Calculated properties

[HSE06] CuHg2GaSeS3 (space group P1, triclinic) (remark: doubtful: it includes the strain energy of another functional's geometry): energy of mixing from CuHg2GaSe4 and CuHg2GaS4 in the I-4 structure = 3.094 meV/atom
[PBEsol+U] CuHg2GaSe2S2 (space group P1) (remark: doubtful: it includes the strain energy of another functional's geometry): energy of mixing from CuHg2GaSe4 and CuHg2GaS4 in the I-4 structure = 2.713 meV/atom